Calculations on O12 Pu1 Tm6 (R-3) with HSE06 hybrid DFT (remark: 4f levels left out) yield a computed band gap of 2.7 eV.

With r2SCAN meta-GGA, we obtain for Cs2 H1 O4 V1 (Cmc21) a computed band gap of 4.0 eV.

Calculations on La3 O6 Sn1 (Cmc21) with HSE06 hybrid DFT yield a computed band gap of 0.0 eV.

With HSE06 hybrid DFT, we obtain for Li5 O5 Th1 (C2/m) a computed band gap of 0.4 eV.

With HSE06 hybrid DFT, we obtain for Ca1 Sc2 Te4 (Imma) a computed band gap of 0.9 eV.

Calculations on Na1 S1 Sb1 Te1 (R3m) with HSE06 hybrid DFT yield a computed band gap of 1.6 eV.

Calculations on K2NaNpBr6 (P21/c) with HSE06 hybrid DFT yield a computed band gap of 3.8 eV.

Calculations on As1 C1 La3 (Cmcm) with r2SCAN+rVV10 yield a computed band gap of 0.0 eV.

With HSE06 hybrid DFT, we obtain for Hg3Sb2Br2 (P-1) a computed band gap of 0.4 eV.

With r2SCAN meta-GGA, we obtain for Ru5 V7 (Cmmm) a computed band gap of 0.0 eV.

With HSE06 hybrid DFT, we obtain for Cr7 Te8 (C2/m) a computed band gap of 0.0 eV.

With HSE06 hybrid DFT, we obtain for C30H32N2O8 (P-1) a computed band gap of 3.1 eV.

With HSE06 hybrid DFT, we obtain for La2O2Te (I4/mmm) a computed band gap of 2.8 eV.

Calculations on Cd1 Hg4 Sc3 (R-3m) with r2SCAN meta-GGA yield a computed band gap of 0.0 eV.

Calculations on Au5In2Sn2 (C2/m) with r2SCAN meta-GGA yield a computed band gap of 0.0 eV.

With HSE06 hybrid DFT, we obtain for Co1 Ge1 V1 (F-43m) a computed band gap of 1.6 eV.

Calculations on Ir4 Sc5 Zn1 (P4/mmm) with r2SCAN meta-GGA yield a computed band gap of 0.0 eV.

With HSE06 hybrid DFT, we obtain for Cs1 F6 K1 Pu1 (P-31c) a computed band gap of 4.0 eV.

Calculations on Ba1 Cr1 P2 Ru1 (I-4m2) with HSE06 hybrid DFT yield a computed band gap of 0.0 eV.

Calculations on Au2 Ni3 Zn4 (C2/m) with r2SCAN meta-GGA yield a computed band gap of 0.0 eV.

Calculations on C16H22Fe3N2O20P4 (P-1) with HSE06 hybrid DFT yield a computed band gap of 1.3 eV.

With HSE06 hybrid DFT, we obtain for KNaTiO3 (C2/c) a computed band gap of 5.4 eV.

With r2SCAN+U, we obtain for Mn1 O5 Sr1 Ta1 (C2/c) a computed band gap of 1.5 eV.

Calculations on O8 Se2 Sr1 Tl2 (R-3m) with HSE06 hybrid DFT yield a computed band gap of 5.1 eV.